DFT results

Calculations on Rb3AcSc2Te6 in C2/m with r2SCAN+rVV10 yield an average Rb Bader charge of 0.77 e, an average Sc Bader charge of 1.73 e, an average Ac Bader charge of 1.90 e and an average Te Bader charge of -1.28 e.
Calculations on NaCl3 in Pnma with DFT-r2SCAN yield an average Na Bader charge of 0.91 e and an average Cl Bader charge of -0.30 e.
With DFT-r2SCAN, we obtain for Cu10ZnFe4Sn5S20 in I-42m an average Cu Bader charge of 0.55 e, an average Zn Bader charge of 0.95 e, an average Fe Bader charge of 1.05 e, an average Sn Bader charge of 1.49 e and an average S Bader charge of -0.90 e.
Calculations on Cu₃Sn in P6₃/mmc, hexagonal with DFT-r2SCAN yield an average Cu Bader charge of -0.07 e and an average Sn Bader charge of 0.21 e.
With r2SCAN+rVV10, we obtain for Nb₂WSe₆ in C2/m, monoclinic an average Nb Bader charge of 1.61 e, an average W Bader charge of 0.97 e and an average Se Bader charge of -0.70 e.
With DFT-r2SCAN, we obtain for Y₃CoSi₂ in Pnma, orthorhombic an average Y Bader charge of 1.56 e, an average Co Bader charge of -1.07 e and an average Si Bader charge of -1.80 e.
Calculations on BaMn3Ge2 in P63/mmc with DFT-r2SCAN yield an average Ba Bader charge of 1.23 e, an average Mn Bader charge of 0.41 e and an average Ge Bader charge of -1.23 e.
With DFT-r2SCAN, we obtain for wurtzite BN an average B Bader charge of 2.26 e and an average N Bader charge of -2.26 e.
With DFT-r2SCAN, we obtain for Ta5NbSn2 in P-4m2 an average Ta Bader charge of 0.28 e, an average Nb Bader charge of 0.40 e and an average Sn Bader charge of -0.90 e.
With r2SCAN+rVV10, we obtain for Rb₂Li₂ThSe₄ in C2/m, monoclinic an average Rb Bader charge of 0.80 e, an average Li Bader charge of 0.87 e, an average Th Bader charge of 2.23 e and an average Se Bader charge of -1.40 e.
With r2SCAN+U, we obtain for Ca2MnRhO6 in C2/m an average Ca Bader charge of 1.61 e, an average Mn Bader charge of 2.00 e, an average Rh Bader charge of 1.63 e and an average O Bader charge of -1.14 e.
Calculations on Cs₄TlCe₃Se₈ in R3̄m, rhombohedral with r2SCAN+rVV10 yield an average Cs Bader charge of 0.77 e, an average Tl Bader charge of 0.68 e, an average Ce Bader charge of 1.86 e and an average Se Bader charge of -1.17 e.